DD-RSH-CAM run on ordered In0.125Al0.875N (space group Cm), As in an interstitial position, ordered phase of the alloy (remark: the guest may have taken a host atom's site) finished: d_NN(As–N) at q = +5 = 1.78 Å
HSE06 hybrid DFT run on Si2CN4 (silicon carbodiimide nitride) (space group Aea2), As in an interstitial position finished: d_NN(As–N) at q = +3 = 2.00 Å, d_NN(As–N) at q = +2 = 2.00 Å, d_NN(As–N) at q = +1 = 1.89 Å, d_NN(As–C) at q = 0 = 1.90 Å, d_NN(As–C) at q = -1 = 1.93 Å, d_NN(As–C) at q = -2 = 1.97 Å
DD-RSH-CAM run on cubic boron nitride, As in an interstitial position (remark: the guest may have taken a host atom's site) finished: d_NN(As–N) at q = +4 = 1.75 Å, d_NN(As–N) at q = +3 = 1.77 Å, d_NN(As–N) at q = +1 = 1.77 Å, d_NN(As–B) at q = 0 = 1.83 Å, d_NN(As–B) at q = -1 = 1.83 Å
DD-RSH-CAM run on ordered Ga0.125Al0.875N (space group Cm), As in an interstitial position, ordered phase of the alloy (remark: this charge state isn't settled) finished: d_NN(As–N) at q = +5 = 1.76 Å, d_NN(As–N) at q = +3 = 1.86 Å, d_NN(As–N) at q = 0 = 1.76 Å, d_NN(As–N) at q = -1 = 1.84 Å
HSE06 hybrid DFT run on wurtzite aluminum nitride (space group P6_3mc), As substituting for Al finished: d_NN(As–N) at q = -4 = 2.07 Å, As off-site displacement, q = -4 = 0.71 Å
DD-RSH-CAM run on alpha-silicon nitride, As substituting for Si, Wyckoff position 6c, coordinated by 4 N at an average distance of 1.74 Å finished: d_NN(As–N) at q = +1 = 1.76 Å, As off-site displacement, q = +1 = 0.01 Å, d_NN(As–N) at q = -1 = 1.87 Å, As off-site displacement, q = -1 = 1.45 Å, d_NN(As–N) at q = -3 = 1.90 Å, As off-site displacement, q = -3 = 1.71 Å